1. ScZr2N3 (C2/m), spin-orbit: if heavy: DFT-r2SCAN minimum over directions of the phonon-limited resistivity ρ at room temperature (r2SCAN, with SOC correction if any) 15.85 μΩ-cm, maximum-to-minimum directional resistivity ratio from r2SCAN with any spin-orbit coupling correction 1.17, resistivity due to phonon scattering at 77 K, calculated with Ziman's formula 1.19 μΩ-cm, r2SCAN phonon-limited temperature coefficient of resistivity α at room temperature with any correction for spin-orbit coupling 0.454 % per K, Drude momentum relaxation time of electrons at room temperature in r2SCAN, with any spin-orbit coupling correction included 7.0 fs, ħω_p (r2SCAN, incl. any SOC correction) 6.41 eV